First-principles data

(CH3)3CNH2 adsorbed on Ru(0001) in the presence of 1.3 preadsorbed ethylbenzene molecules per nm² (1.59 nm² cell, PhEt: ethylbenzene) was studied in rev-vdW-DF2, where its net Bader charge on the adsorbate equals 0.06 e, its work function change on adsorption equals -0.45 eV and its highest harmonic wavenumber of the adsorbate equals 3322 cm-1.
Within rev-vdW-DF2, SiH4/Si-terminated TaSi2(10-12) with an Ta precoverage of 17.7 nm⁻² (1.53 nm² cell) (remark: an adsorbed state may be short-lived; it may split as it lands; the layer has a lower arrangement that the search missed) is found to have a net Bader charge on the adsorbate of -1.05 e, a work function change on adsorption of 0.07 eV and a highest harmonic wavenumber of the adsorbate of 2143 cm-1.
Within rev-vdW-DF2, Rh(acac)(CO)2 adsorbed on Rh(111) precovered with 3.8 CO per nm² (1.57 nm² cell, acac: acetylacetonate) is found to have a net Bader charge on the adsorbate of -0.14 e, a work function change on adsorption of -0.67 eV and a highest harmonic wavenumber of the adsorbate of 3066 cm-1.
SiH2Cl2 adsorbed on Si-terminated IrSi(011) (axes b < a < c) precovered with 2.5 CH2CHCH2 per nm² (1.57 nm² cell) was studied in rev-vdW-DF2, where its net Bader charge on the adsorbate equals -0.02 e, its work function change on adsorption equals 0.20 eV and its highest harmonic wavenumber of the adsorbate equals 2207 cm-1.
MoOCl4(ads) on Al-precovered Mo(321) with an Al areal density of 5.4 × 10^14 cm⁻² (1.11 nm² cell) was studied in rev-vdW-DF2 (remark: an adsorbed state may be short-lived; it may split as it lands), where its net Bader charge on the adsorbate equals -2.90 e, its work function change on adsorption equals 0.73 eV and its highest harmonic wavenumber of the adsorbate equals 497 cm-1.
Within rev-vdW-DF2, SiH2Cl adsorbed on Ru/Si-terminated CsCl-type RuSi(110) precovered with 3.1 PF3 per nm² (0.97 nm² cell) is found to have a net Bader charge on the adsorbate of 0.08 e, a work function change on adsorption of 0.08 eV and a highest harmonic wavenumber of the adsorbate of 2140 cm-1.
Within rev-vdW-DF2, CHCNH on the θ-CuAl2(101) surface terminated by Al and Cu is found to have a net Bader charge on the adsorbate of -2.41 e, a work function change on adsorption (one adsorbate per 1.41 nm²) of -0.33 eV and a highest harmonic wavenumber of the adsorbate of 3322 cm-1.
Within rev-vdW-DF2, a CH2 surface species on the silicon termination of C54-TiSi2(111) with CH3 preadsorbed at an areal density of 10.3 nm⁻² (1.36 nm² cell) (remark: the surface itself rearranges; the layer rearranges into a higher form than its reference, and a lower one may exist; an adsorbed state may be short-lived; the layer has a lower arrangement that the search missed; may include a further rebuilding of the surface) is found to have a net Bader charge on the adsorbate of -1.32 e, a work function change on adsorption of 0.01 eV and a highest harmonic wavenumber of the adsorbate of 3103 cm-1.
Within rev-vdW-DF2, atomic I on the (111) facet of NiSi terminated by both Ni and Si, precovered with 2.6 PF3 per square nanometre (1.16 nm² cell) is found to have a net Bader charge on the adsorbate of -0.41 e, a work function change on adsorption of 0.04 eV and a highest harmonic wavenumber of the adsorbate of 129 cm-1.
Within r2SCAN+rVV10, MoO2Cl2 adsorbed on a bare GaP(110) slab (coverage 0.80 per nm², intact) is found to have a net Bader charge on the adsorbate of -0.46 e and a vacuum level shift on adsorption of 0.32 eV.
Within rev-vdW-DF2, O2 adsorbed on Ir(211) precovered with hexafluoroacetylacetonate at 1.6 per nm² (1.82 nm² cell, hfac: hexafluoroacetylacetonate) is found to have a net Bader charge on the adsorbate of -0.70 e, a work function change on adsorption of 0.01 eV and a highest harmonic wavenumber of the adsorbate of 588 cm-1.
Within rev-vdW-DF2, Si3H8_ad on the Si termination of tetragonal MoSi2(112) already bearing Cl adatoms at an areal density of 8.1 nm⁻² (1.24 nm² cell) (remark: the surface itself rearranges; the layer has a lower arrangement that the search missed; may include a further rebuilding of the surface) is found to have a net Bader charge on the adsorbate of 0.03 e, a work function change on adsorption of -0.01 eV and a highest harmonic wavenumber of the adsorbate of 2174 cm-1.
Within rev-vdW-DF2, AlH* on Al-terminated Ni2Al3(10-11) is found to have a net Bader charge on the adsorbate of 0.25 e, a work function change on adsorption (one adsorbate per 1.21 nm²) of 0.42 eV and a highest harmonic wavenumber of the adsorbate of 1834 cm-1.
Within rev-vdW-DF2, atomic I adsorbed on Al/Rh-terminated RhAl(110) precovered with 6.9 Cl per nm² (1.01 nm² cell) is found to have a net Bader charge on the adsorbate of -0.35 e, a work function change on adsorption of -0.01 eV and a highest harmonic wavenumber of the adsorbate of 116 cm-1.
W(NtBu)2(NMe2)2 adsorbed on bare rutile TiO2(110) (coverage 0.65 per nm², intact) was studied in r2SCAN+rVV10 (remark: partly dissociated, with a bond stretched by over 18%; at best metastable, as a reacted form is lower in r2SCAN+rVV10), where its net Bader charge on the adsorbate equals 0.29 e and its vacuum level shift on adsorption equals -0.92 eV.
W(NtBu)2(NMe2)2 adsorbed on hydroxylated β-Ga2O3(010), with 5.8 terminal OH and 5.8 bridging OH per nm² (coverage 0.49 per nm², intact) was studied in r2SCAN+rVV10 (remark: at best metastable, as a reacted form is lower in r2SCAN+rVV10), where its net Bader charge on the adsorbate equals 0.12 e and its vacuum level shift on adsorption equals -0.40 eV.